Computed values

- ordered Mg0.25Zn0.75Se (P-43m, #215), tantalum replacing magnesium, ordered alloy: DFT-HSE06 emission bandwidth at 300 K for electron capture by a center of charge +2 0.31 eV
- ordered GeSe0.25S0.75 (P-1, #2), gallium replacing germanium, alloy with ordered site occupancy, 2i crystallographic site with 3 adjacent sulfur atoms, 2.44 Å away on average: DD-RSH-CAM (remark: a charge may not be stable; this method missed its lab check on levels) emission bandwidth at 300 K for electron capture by a center of charge 0 0.35 eV
- 4H-carborundum (P63mc, #186), boron replacing silicon, site 2b, first coordination shell 4 × C, average site–C distance 1.89 Å: DFT-HSE06 (remark: not checked against measurements) emission bandwidth at 300 K for electron capture by a center of charge 0 0.64 eV
- tungstic oxide (P21/c, #14), silver in an interstitial position: DD-RSH-CAM (remark: a lower state may be missing; this method missed its lab check on levels) emission bandwidth at 300 K for electron capture by a center of charge +2 0.72 eV
- ordered AlSb0.5As0.5 (P-4m2, #115), iridium replacing aluminum, ordered alloy: DFT-HSE06 emission bandwidth at 300 K for electron capture by a center of charge +1 0.24 eV
- 3R-molybdenum(IV) sulfide (R3m, #160), silicon replacing sulfur, lattice site of multiplicity 3 and Wyckoff letter a, bonded to 3 Mo, bond lengths averaging 2.40 Å: DD-RSH-CAM (remark: a lower state may be missing) emission bandwidth at 300 K for electron capture by a center of charge 0 0.20 eV
- ordered GeSe0.75S0.25 (P-1, #2), indium replacing germanium, ordered alloy, host site 2i (neighbors: 1 × S, 2 × Se, ⟨d⟩ = 2.53 Å): DFT-HSE06 (remark: a charge may not be stable; not checked against measurements) emission bandwidth at 300 K for electron capture by a center of charge 0 0.28 eV
- ordered Mg0.5Zn0.5Se (P-4m2, #115), scandium replacing zinc, ordered alloy: DD-RSH-CAM (remark: this method missed its lab check on levels) 300 K emission peak width (FWHM) for capture of a VBM hole by the 0 charge state 0.33 eV
- InAlP2 (P-4m2), Nb on In's site: DFT-HSE06 emission bandwidth at 300 K for electron capture by a center of charge +1 0.23 eV
- ordered Sc0.125Al0.875N (Cm, #8), gold replacing aluminum, ordered-alloy cell, site 2a, N coordination number 4, mean interatomic distance to these N atoms 1.91 Å: DD-RSH-CAM emission bandwidth at 300 K for electron capture by a center of charge -1 0.53 eV
- Al7BN8 (Cm, #8), palladium in an interstitial position, ordered alloy: DFT-HSE06 (remark: a lower state may be missing; this method missed its lab check on levels) emission bandwidth at 300 K for electron capture by a center of charge +1 0.64 eV
- ordered Ga0.75Al0.25P (P-43m, #215), potassium replacing aluminum, ordered alloy: DFT-HSE06 300 K emission peak width (FWHM) for capture of a VBM hole by the -2 charge state 0.24 eV
- ordered ZnSe0.25S0.75 (P-43m, #215), lead replacing zinc, ordered alloy: DFT-HSE06 emission bandwidth at 300 K for electron capture by a center of charge +1 0.37 eV
- c-boron nitride, scandium replacing boron: DD-RSH-CAM emission bandwidth at 300 K for electron capture by a center of charge +1 0.71 eV
- ordered Ga0.5Al0.5Sb (P-4m2, #115), chromium replacing aluminum, ordered alloy: DFT-HSE06 (remark: this method missed its lab check on levels) emission bandwidth at 300 K for electron capture by a center of charge 0 0.20 eV
- ordered Mg0.5Zn0.5O (Pmc21, #26), iridium replacing magnesium, ordered alloy: DD-RSH-CAM emission bandwidth at 300 K for electron capture by a center of charge +2 0.78 eV